| Compound | System | Functional | Remark | Result |
|---|---|---|---|---|
| bare amorphous HfO2 surface | tetrakis(dimethylamido)hafnium adsorbed on a full inhibitor layer of aniline (bound by aniline → C6H6N* + H*; 1.7 per nm²), supercell area 1.19 nm², p_gas = 10 Pa | transition-state theory on optB88-vdW//r2SCAN+rVV10 | not checked against measurements; one patch of a glass that a learned potential made; with estimated vibrations | log₁₀ of the equilibrium fractional surface coverage of the undissociated molecule at 250 °C, reactions excluded -2.1 |
| model SiOCH: methylated a-SiO2, 2.8 Si-CH3 nm⁻², 1.4 OH nm⁻² | bis(1-dimethylamino-2-propoxo)copper adsorbed, lateral cell area: 1.45 nm² | transition-state theory on ωB97M-V//r2SCAN+rVV10 | not checked against measurements; one patch of a glass that a learned potential made; the slab may have a lower form | Arrhenius activation energy for molecular desorption (250 °C) 1.35 eV; 150 °C rate constant for desorption as the intact molecule, as log10(k/s⁻¹) 3.0; 250 °C rate constant for desorption as the intact molecule, as log10(k/s⁻¹) 6.1; 350 °C rate constant for desorption as the intact molecule, as log10(k/s⁻¹) 8.2; 450 °C rate constant for desorption as the intact molecule, as log10(k/s⁻¹) 9.7 |
| bare TiN(100) | reaction [C4H9S]* + InCp → C5H5* + [C4H9S]In (InCp = (cyclopentadienyl)indium) at a full inhibitor layer of butanethiol (bound by BuSH → C4H9S* + ½ H2; 5.6 per nm²), 1.78 nm² cell, gas at 10 Pa | transition-state theory on r2SCAN+rVV10 | not checked against measurements; from a constrained structure, not a true saddle; the reference layer relaxed to a lower form; with estimated vibrations | kB T² d ln k/dT for the reaction from the adsorbed state at 250 °C 3.57 eV; log10[k(250 °C)/s⁻¹] for the adsorbed precursor state reacting -21.9; log10 of the reaction probability per surface collision at 250 °C -36.5 |
| bare (110) face of copper | reaction HfCl4 → HfCl3* + Cl* at a full inhibitor layer of (dimethylamino)trimethylsilane (bound by SiMe3(NMe2) → SiC5H14N* + ½ H2; 1.9 per nm²), lateral cell area: 1.08 nm² | r2SCAN+rVV10 | not checked against measurements; a product has no bond to the surface, and might desorb; the inhibitors move aside, over an unknown barrier | reaction energy with the products still adsorbed, referenced to the separated reactants -0.90 eV |
| bare (110) face of tungsten | reaction [C7H5O2]* + Hf(NMe2)4 → NMe2* + [C7H5O2]Hf(NMe2)3* (Hf(NMe2)4 = tetrakis(dimethylamido)hafnium) at a full inhibitor layer of benzoic acid (bound by PhCOOH → C7H5O2* + ½ H2; 2.0 per nm²), supercell area 1.48 nm², p_gas = 10 Pa | transition-state theory on optB88-vdW//r2SCAN+rVV10 | not checked against measurements; with estimated vibrations | log10[k(250 °C)/s⁻¹] for the adsorbed precursor state reacting -14.9 |